DFT results

Calculations on the fourth transition state in the aqueous cleavage of the Ge-O bond of Ge(OH)3-OSiH3 (a cluster model of SiGe's oxide) by oxalic acid (3 further explicit waters, etchant at 1 mol/L, associative path; at this point: H transfer) with B3LYP-D4/C-PCM yield a Ge(central)–O(leaving) bond length of 1.821 angstrom and a magnitude of the imaginary vibrational frequency of 469 cm^-1.

Calculations on a C atom (bonded to H and 2 C, and to W of the surface; one of 2 alike) of intact adsorbed PhSH on bare W(110) surface (surface concentration Γ = 0.88 nm⁻²) with PBEsol ΔSCF on r2SCAN+rVV10 geometries (remark: not checked against measurements; at best metastable, as a reacted form is lower) yield a core-level C 1s binding-energy shift (relative to C bonded to H and 2 C in gaseous PhSH, C-C 1.39 Å, the higher in binding energy of 2 such, after adding the adsorbate-free surface's work function) of -1.44 eV.

Calculations on the gas-phase dissociation YH(NEtMe)2⁻ → YH(NEtMe)⁻ + NEtMe with ωB97M-V//ωB97X-D3(BJ) (remark: not checked against measurements) yield a D(0 K) of 3.37 eV.

With LAK on r2SCAN geometries, we obtain for an O atom (bonded to 3 Ga; 3.09 Å from the defect) at interstitial H (charge +1; as a hydroxyl; nearest metals Ga at 2.4 Å, Zn at 2.5 Å, Ga at 2.6 Å, Ga at 3.0 Å and Ga at 3.1 Å) in amorphous Ga-Zn-O with Ga:Zn = 2:1 (remark: such values missed their lab check; a learned potential made the glass) a NQCC C_Q for ¹⁷O of 3.81 MHz.